Computed values

trigonal Zr3Co8In in #156 by DFT (PBEsol) => energy of formation -0.30 eV/atom
hexagonal HfAu2Al in #194 by DFT (r2SCAN) => energy of formation -0.52 eV/atom